Calculated properties

formula & symmetry & system & method & remark & result \\
\hline
MgGa2HfO6 & R3 & Zn substituting for Mg, 1 in 4 & r2SCAN meta-GGA & - & lattice constant a 5.135 Å; lattice constant c 13.78 Å; mean distance from the doped site to its 6 nearest neighbours 2.131 Å; change in volume per atom 0.191 % \\
Hf$_{4}$CN$_{3}$ & #123 & (1 1 0) surface plane, t$_{film}$ = 11.3 Å & r2SCAN+D3(BJ)+SOC & - & work function 2.30 eV \\
ordered InCl$_{0.25}$I$_{0.75}$ & #65 & substitutional Pd on the In site (Pd$_{In}$) (next to 1 Cl and 5 I), substitution level 1/16 & DFT (PBEsol) & doubtful: the moment doesn't fit the electron count, so bands are partly filled on this k-mesh & net spin moment of the cell 0.555 μB; largest spin moment on one atom 0.245 μB \\
In$_{3}$Ag$_{8}$ & #12 & (1 1 0) surface plane, t$_{film}$ = 11.2 Å & r2SCAN meta-GGA & - & mean distance to the nearest neighbour 2.834 Å; distance between the film's outermost nuclei 10.43 Å; shortest distance between two atoms 2.777 Å \\